When MnCr2CGe in I4/mcm is calculated with GGA-PBE, the net spin moment is 0.67 μ_B/atom.

We ran r²SCAN on Cu2Ag5In3 in Pm (at 3 GPa) and found that its near-Fermi-level density of states (DOS, window half-width ≈ 0.2 eV) is 0.295 states/eV per atom.

When GeSi2 in Cm (+1.5% biaxial strain in the (001) plane) is calculated with GFN1-xTB (tight binding), the volume is 23.1 Å³ per atom.

When YReOs2Si2 in Cmmm (at 1.5 GPa) is calculated with GGA-PBE, the lattice constant a is 5.557 Å, the lattice parameter b is 9.231 Å, the unit-cell edge length c is 3.836 Å, the D_calc is 12.01 g/cm^3, the ⟨dNN⟩ is 2.568 Å and the min. Os–1NN distance is 2.473 Å.

We ran PBE+D4 on InGa3Te2Se2 in P3m1 (-1.6% biaxial strain in the (0001) plane) and found that its strain energy Es is 4.169 meV per atom and its average in-plane stress (σxx + σyy)/2 (tensile > 0) is -1.521 GPa.

We ran r²SCAN on RhCuAl6 in P-6m2 (at 2.5 GPa) and found that its volume is 14.9 Å³ per atom.

We ran GGA-PBE on AlTaO4 in Cmmm and found that its distance from Al to its farthest first-shell neighbor is 1.973 Å.

We ran PET-OMat-S (machine-learned potential) on Ge2V2Te5 in P3m1 (remark: doubtful: it includes the strain energy of another functional's geometry) and found that its formation energy from the elements is -0.13 eV atom⁻¹.

When Ca3SiSe in Imma is calculated with r²SCAN, the isotropic shear modulus μ (Hill approximation) is 13.77 GPa, the modulus of elasticity (Hill average) is 36.56 GPa, the Hill-averaged Poisson ratio is 0.328, the longitudinal sound speed in the polycrystalline material is 4.690 km s⁻¹ and the shear sound speed (polycrystalline) is 2.375 km s⁻¹.

We ran PET-OMAD-S (machine-learned potential) on ZnSiN2 in P-6m2 and found that its formation energy from the elements is -0.16 eV atom⁻¹.

We ran PET-OMat-S (machine-learned potential) on LaIn3 in Pm-3m and found that its isotropic shear modulus μ (Hill approximation) is 25.10 GPa, its modulus of elasticity (Hill average) is 64.06 GPa, its single-crystal elastic constant C11 is 79.17 GPa, its single-crystal elastic constant C12 is 31.98 GPa, its single-crystal elastic constant C44 is 26.15 GPa and its Hill-averaged Poisson ratio is 0.276.

We ran GGA-PBEsol on Al4PAs3 in R3m and found that its low-frequency dielectric constant is 11.3.

We ran GGA-PBEsol on WN in P63/mmc (-4.5% biaxial strain in the (0001) plane) and found that its lattice constant a is 2.704 Å, its unit-cell edge length c is 11.81 Å, its D_calc is 17.57 g/cm^3, its ⟨dNN⟩ is 2.132 Å, its min. W–1NN distance is 2.116 Å and its distance from W to its farthest first-shell neighbor is 2.182 Å. Measurements on unstrained WN (hexagonal, P-6m2) find a density of 15940 kg/m³.

We ran EAM (force field) on CoNi2Pt in P2/m (remark: without LO-TO splitting) and found that its highest optical phonon frequency at Γ is 289 cm^-1.

We ran PBE0 on Sr2ZrTiO6 in P4/mmm (at 5 GPa) and found that its computed smallest direct gap is 4.718 eV.

When CdHgSSe in R3m is calculated with HSE, the computed electronic band gap is 0.78 eV.

When NbOBr3 in C2/m is calculated with rVV10, the isotropic shear modulus μ (Hill approximation) is 11.68 GPa, the modulus of elasticity (Hill average) is 30.46 GPa and the Hill-averaged Poisson ratio is 0.304.

When La2MnAlO6 in P4/mmm is calculated with LDA, the D_calc is 7.124 g/cm^3, the ⟨dNN⟩ is 2.028 Å, the lattice constant a is 3.757 Å, the unit-cell edge length c is 7.524 Å and the mean Mn-site bond distance (CN = 6) is 1.886 Å.

We ran GGA-PBE on Hf5N5O2 in C2/m (+1.6% biaxial strain in the (001) plane) and found that its lattice constant a is 10.57 Å, its lattice parameter b is 3.118 Å, its unit-cell edge length c is 9.029 Å, its D_calc is 11.53 g/cm^3, its ⟨dNN⟩ is 2.184 Å and its min. Hf–1NN distance is 2.113 Å.

When Pt2ZnCoO4 in P2/m (-3% biaxial strain in the (100) plane) is calculated with r2SCAN+SOC, the near-Fermi-level density of states (DOS, window half-width ≈ 0.2 eV) is 0.495 states/eV per atom.

We ran r²SCAN on TiNbGe2 in Cmmm and found that its near-Fermi-level density of states (DOS, window half-width ≈ 0.2 eV) is 0.494 states/eV per atom and its mean Fermi velocity ⟨vF⟩ is 4.382 10⁵ m/s.

We ran revPBE on PtMg2 in Fm-3m (remark: without LO-TO splitting) and found that its highest optical phonon frequency at Γ is 263 cm^-1.

We ran GGA-PBEsol on ReRu in P3m1 and found that its lattice constant a is 2.725 Å, its unit-cell edge length c is 21.65 Å, its D_calc is 17.13 g/cm^3, its ⟨dNN⟩ is 2.659 Å and its d_min(Ru–any atom) is 2.639 Å.

When BeZn3Se4 in R3m (on the lattice of BeZn3S4) is calculated with GGA-PBEsol, the me* is 0.37 m₀.

When Y3Sc2InN6 in Cm is calculated with SevenNet-l3i5 (machine-learned potential) (remark: without LO-TO splitting), the highest optical phonon frequency at Γ is 587 cm^-1.

When β-cristobalite SiO2 in Fd-3m (+1% biaxial strain in the (111) plane, other dimensions held) is calculated with GGA-PBEsol, the ⟨dNN⟩ is 1.618 Å, the min. Si–1NN distance is 1.616 Å and the distance from Si to its farthest first-shell neighbor is 1.621 Å.

We ran PET-OMAD-S (machine-learned potential) on Al3NPAs in P3m1 (remark: without LO-TO splitting) and found that its highest optical phonon frequency at Γ is 658 cm^-1.

We ran GGA-PBEsol on NiFe in P4/nmm (-1% biaxial strain in the (110) plane) and found that its near-Fermi-level density of states (DOS, window half-width ≈ 0.2 eV) is 0.919 states/eV per atom, its mean Fermi velocity ⟨vF⟩ is 3.009 10⁵ m/s, its DOS spin polarization near EF is -39.76 % and its maximum local spin moment is 2.509 μ_B. Measurements on unstrained Fe0.5Ni0.5 (alloy, Fm-3m) find an ordered moment of 2.54 μB (single crystal, for Fe, 300 K, disordered, neutron scattering).

When Ge5SiN8 in Pm is calculated with GGA-PBE (remark: without LO-TO splitting), the highest optical phonon frequency at Γ is 913 cm^-1.

When AgCuO in Cmme (+2.4% uniaxial strain along [001]) is calculated with GGA-PBE, the lowest optical phonon frequency at Γ (imaginary shown as negative) is 27.42 cm^-1.

When rock-salt SnTe (-3% biaxial strain in the (001) plane) is calculated with GGA-PBEsol, the strain energy Es is 27.36 meV per atom and the average in-plane stress (σxx + σyy)/2 (tensile > 0) is -5.098 GPa.

When CoNiAl2 in P4/mmm is calculated with EAM (force field), the volume is 13.2 Å³ per atom.